PBEsol gives L12 CuPd3 (remark: doubtful) a ⟨v_F⟩ of 3.366 10⁵ m/s.